Calculated properties

| Crystal | Theory | Result |
|---|---|---|
| 3C-SiC:NV⁻ (Ge cap, ¹³C = 1.3%, ²⁹Si = 3.3%) | r²SCAN hyperfine tensors | nuclear spin memories per defect 0.629 |
| NV⁻ in diamond at (−1, −1, 0)% strain, 0.7% ¹³C | PBE (216 sites) and PyCCE | nuclear spin memories per defect 0.244; Ramsey dephasing time 2.68 µs |